formula, space group, case, method, remark, ΔE_sub [eV]
hexagonal LaBr₃, -, "Se(Br) center, 1 of 18 replaced", PBEsol, -, 2.38
MgCdSSe, Pm, "As(S) center (next to 3 Cd and 1 Mg), 1 of 8 replaced", r2SCAN, -, 2.90
LiNbO3-type LiTaO₃, -, "B(Li) center, 1 of 8 replaced", PBEsol, -, 3.97
Hf₄C₂AsTe, P6̄m2, "Zr(Hf) center (site 1 of 2), 1 of 16 replaced", HSE06, -, -0.24
PdCu₃N, Pm3̄m, "As(N) center, 1 of 7 replaced", r2SCAN, -, 1.05
Mo₃GaSe₃, P6₃/m, "Pb(Ga) center, 1 of 4 replaced", r2SCAN, doubtful, 0.00
perovskite YGaO₃, -, "Ge(O) center (4-fold site), 1 of 24 replaced", MACE-MPA-0 (machine-learned potential), -, 8.74
φ-AgIn₂, I4/mcm, "Ni(In) center, 1 of 16 replaced", r2SCAN+rVV10, -, 0.79
LaScGa₂, P4/mmm, "Hf(La) center, 1 of 8 replaced", r2SCAN, -, 1.54
Ti₇WC₆N₂, Pm, "Pb(Ti) center (site 1 of 7), 1 of 14 replaced", PET-OMAD-S (machine-learned potential), -, 9.24
Ge₄SeTe₃, Cm, "Sb(Te) center (site 2 of 2), 1 of 9 replaced", rev-vdW-DF2, doubtful: it includes the strain energy of another functional's geometry, 0.66
YSc₄In₃N₈, C2/m, "O(N) center (next to 2 In, 2 Sc and 2 Y), 1 of 16 replaced", PBEsol, -, -2.59
CuHg2GaS4, I-4, "Al substituting for Hg (site 1 of 2), 1 in 8", HSE06, doubtful: it includes the strain energy of another functional's geometry, -0.91
4H-Ge, -, "S(Ge) center (site 1 of 2), 1 of 32 replaced", HSE06, doubtful: it includes the strain energy of another functional's geometry, 1.47
Rb₃RhH₆, Fm3̄m, "Sr(Rb) center (6-fold site), 1 of 12 replaced", r2SCAN, -, 0.91
Hf₃Zr₄TaN₈, R3̄m, "Na(Zr) center (site 1 of 2), 1 of 8 replaced", r2SCAN+rVV10, -, 1.20
NaGaGeO4, I-4, "Al substituting for Ga, 1 in 5", HSE06, doubtful: it includes the strain energy of another functional's geometry, -3.03
delafossite YCuO₂, R3̄m, "Co(Cu) center, 1 of 7 replaced", HSE06, doubtful: it includes the strain energy of another functional's geometry, -0.36
AgInSn, F4̄3m, "Ga(In) center, 1 of 8 replaced", TPSS, doubtful: it includes the strain energy of another functional's geometry, 0.14
kesterite-type Cu₂ZnSnSe₄, -, "B(Sn) center, 1 of 4 replaced", PBEsol, -, 1.26
rock-salt CaO, Fm3̄m, "Au(Ca) center, 1 of 16 replaced", PBEsol, -, 7.04
Ba₆Ga₅N, R3̄c, "Sn(Ga) center (4-fold site), 1 of 10 replaced", PBEsol, -, -0.38
Hg3Zn2Te5, C2, "Ga substituting for Hg (site 2 of 2), 1 in 9", PBEsol, -, 0.38
ZrSSe, Pm, "Nb(Zr) center (next to 4 S and 2 Se), 1 of 8 replaced", r2SCAN+D3(BJ), doubtful, 2.32